{"compound": "trigonal Hf3NbGa2N2", "space_group": "P3m1", "method": "HISS", "theoretical E_gap [eV]": 0.00}